Sn₃K₂O₇ (space group Pnma) was studied in HSE06, where its calculated electronic band gap equals 3.58 eV.
ordered Zn₂Ga₀.₅Al₀.₅AsSe₂ (space group Pm) was studied in G0W0 with spin-orbit coupling, where its calculated electronic band gap equals 2.25 eV.